At the r2SCAN+rVV10 level, KGaTe2 (Cc) shows a calculated smallest valence-to-conduction band separation at the same k-point of 1.67 eV.
In the lab, NaSbO3 (R-3) shows a band gap of 3.6 eV (ilmenite). At the r²SCAN level, ilmenite NaSbO3 (R-3) shows a calculated smallest valence-to-conduction band separation at the same k-point of 3.75 eV.
According to r2SCAN+U, Cs2Mg2W3O12 (P213) has a calculated smallest valence-to-conduction band separation at the same k-point of 5.40 eV.
According to HSE06, NaCaSnCl5 (Cm) has a calculated smallest valence-to-conduction band separation at the same k-point of 3.17 eV and a calculated band-gap energy (incl. SOC) of 3.09 eV.
At the HSE06 level, GePo (P213) shows a calculated smallest valence-to-conduction band separation at the same k-point of 0.87 eV.
According to HSE06, FeAl3N4 (P63mc) has a calculated smallest valence-to-conduction band separation at the same k-point of 3.45 eV.
According to HSEsol, ScPSe₄ (C2/m, No. 12) has a calculated smallest valence-to-conduction band separation at the same k-point of 1.66 eV, a mass per unit volume of 4.14 g/cm^3 and a decomposition energy ΔE_d (compound minus competing phases) of 9 meV per atom.
According to HSE06, AlSi₂S (P3̄m1, No. 164) has a calculated smallest valence-to-conduction band separation at the same k-point of 1.95 eV.
At the HSE06 level, GaAl₂BO₆ (Pna2₁, No. 33) shows a calculated smallest valence-to-conduction band separation at the same k-point of 6.53 eV.
At the r²SCAN level, PbMg₄GeV₂O₁₂ (I2₁2₁2₁, No. 24) shows a calculated smallest valence-to-conduction band separation at the same k-point of 2.16 eV.
According to HSE06, LiSr₂Ac₃Al₂Ta₂O₁₅ (R3̄c, No. 167) has a calculated smallest valence-to-conduction band separation at the same k-point of 5.36 eV.
According to HSE06, Nd2LuGa5O12 (I4122) (remark: 4f levels left out) has a calculated smallest valence-to-conduction band separation at the same k-point of 5.02 eV.